Calculated properties

Compound, Symmetry, Case, Theory, Result
Y3Sc2AlPN5, P1, intermediate pair configuration, r²SCAN, lattice constant a 6.715 Å; lattice constant b 6.820 Å; lattice constant c 7.821 Å; shortest distance between the two P atoms 3.208 Å
MgVO3, Cmcm, "Ni_{Mg}, 1 out of 6", HSE, lattice constant a 5.271 Å; lattice constant b 10.02 Å; lattice constant c 5.225 Å; mean distance from the doped site to its 5 nearest neighbours 2.013 Å; change in volume per atom -0.141 %
Pt2NiCuAl6, Cm, -, r²SCAN, lattice constant a 12.34 Å; lattice constant b 4.154 Å; lattice constant c 7.231 Å
Ba4N2FBr, C2/m, -, HSE, lattice constant a 4.056 Å; lattice constant c 43.76 Å; density 5.404 g/cm³; mean distance to the nearest neighbour 2.875 Å; mean distance from Ba to its 3 nearest neighbours 2.766 Å